{"compound": "LaTiOsO6", "space_group": "P42/m", "system": "transition: Néel", "method": "r²SCAN fit to orders, Monte Carlo", "Néel point from a spin-model fit to magnetic orders [K]": 174}
{"compound": "RbNiFeF6", "space_group": "Pmmm", "method": "r²SCAN+U fit to orders, Monte Carlo", "Néel point from a spin-model fit to magnetic orders [K]": 265}
{"compound": "VFeO4", "space_group": "I4_1md", "system": "transition: Néel", "method": "r²SCAN fit to orders, Monte Carlo", "Néel point from a spin-model fit to magnetic orders [K]": 207, "expt.": "VFeO4 (P-1): Néel temperature 22 K (Mössbauer)"}
{"compound": "MnNi4O5", "space_group": "I4/m", "method": "r²SCAN+U fit to orders, Monte Carlo", "Néel point from a spin-model fit to magnetic orders [K]": 316}
{"compound": "orthorhombic FeLaO3", "space_group": "Pnma", "system": "transition: Néel", "method": "r²SCAN+U fit to orders, Monte Carlo", "Néel point from a spin-model fit to magnetic orders [K]": 615, "expt.": "Néel temperature 743 K (distorted perovskite, canted antiferromagnet with weak ferromagnetism)"}
{"compound": "Fe2AgOF5", "space_group": "Pmma", "method": "r²SCAN+U fit to orders, Monte Carlo", "Néel point from a spin-model fit to magnetic orders [K]": 404}
{"compound": "alpha-MnTe", "system": "transition: Néel", "method": "r²SCAN+rVV10 fit to orders, Monte Carlo", "Néel point from a spin-model fit to magnetic orders [K]": 412, "expt.": "Néel temperature 307 K (NiAs (B8_1) type, from susceptibility maximum, resistivity and specific heat anomalies)"}
{"compound": "FeNaO2", "space_group": "Pna2_1", "system": "transition: Néel", "method": "r²SCAN fit to orders, Monte Carlo", "Néel point from a spin-model fit to magnetic orders [K]": 1029, "expt.": "Néel temperature 723 K (β, weak ferromagnetism sets in at same temperature)"}
{"compound": "schafarzikite-type CoAs2O4", "system": "transition: Néel", "method": "r²SCAN+U fit to orders, Monte Carlo", "Néel point from a spin-model fit to magnetic orders [K]": 46}
{"compound": "Tl2MnPdF6", "space_group": "P4/mmm", "method": "r²SCAN+U fit to orders, Monte Carlo", "Néel point from a spin-model fit to magnetic orders [K]": 575}
{"compound": "Mo2NiO7", "space_group": "C2", "system": "transition: Néel", "method": "r²SCAN+U fit to orders, Monte Carlo", "Néel point from a spin-model fit to magnetic orders [K]": 8}
{"compound": "Cs2NiI4", "space_group": "I4/mmm", "method": "r²SCAN+rVV10 fit to orders, Monte Carlo", "Néel point from a spin-model fit to magnetic orders [K]": 310}
{"compound": "CuMn2NaAs2", "space_group": "I4_1md", "system": "transition: Néel", "method": "r²SCAN fit to orders, Monte Carlo", "Néel point from a spin-model fit to magnetic orders [K]": 307}
{"compound": "NiFeO5P", "space_group": "C2/c", "system": "transition: Néel", "method": "r²SCAN+U fit to orders, Monte Carlo", "Néel point from a spin-model fit to magnetic orders [K]": 198}
{"compound": "TiCsF4", "space_group": "Pmna", "system": "transition: Néel", "method": "r²SCAN+U fit to orders, Monte Carlo", "Néel point from a spin-model fit to magnetic orders [K]": 29}
{"compound": "PdNiCs2F6", "space_group": "P4/mmm", "method": "r²SCAN+U fit to orders, Monte Carlo", "Néel point from a spin-model fit to magnetic orders [K]": 482}
{"compound": "Mn2F5", "space_group": "P4/n", "method": "r²SCAN+U fit to orders, Monte Carlo", "Néel point from a spin-model fit to magnetic orders [K]": 97, "expt.": "Mn2F5 (phase not stated): Néel temperature 54 K (magnetic measurements)"}
{"compound": "CoF3", "space_group": "Ccce", "method": "r²SCAN+U fit to orders, Monte Carlo", "Néel point from a spin-model fit to magnetic orders [K]": 425, "expt.": "CoF3 (rhombohedral): Néel temperature 460 K (G-type)"}
{"compound": "MnCsI3", "space_group": "Pm-3m", "method": "r²SCAN+rVV10 fit to orders, Monte Carlo", "Néel point from a spin-model fit to magnetic orders [K]": 105, "expt.": "MnCsI3 (P63/mmc): Néel temperature 8.2 K (lower of two successive magnetic transitions (TN2), birefringence)"}
{"compound": "KSr2GdTe4", "space_group": "I4/mmm", "system": "transition: Néel", "method": "r²SCAN+rVV10 fit to orders, Monte Carlo", "Néel point from a spin-model fit to magnetic orders [K]": 9}
{"compound": "NiTcO3", "space_group": "R-3", "method": "r²SCAN+U fit to orders, Monte Carlo", "Néel point from a spin-model fit to magnetic orders [K]": 547}
{"compound": "RuTiO4", "space_group": "I4_1/a", "system": "transition: Néel", "method": "r²SCAN+U fit to orders, Monte Carlo", "Néel point from a spin-model fit to magnetic orders [K]": 273}
{"compound": "Fe2SrO4", "space_group": "Ama2", "system": "transition: Néel", "method": "r²SCAN fit to orders, Monte Carlo", "Néel point from a spin-model fit to magnetic orders [K]": 1117}
{"compound": "Fe4Ca2Ba2O9", "space_group": "I4/mmm", "system": "transition: Néel", "method": "r²SCAN fit to orders, Monte Carlo", "Néel point from a spin-model fit to magnetic orders [K]": 679}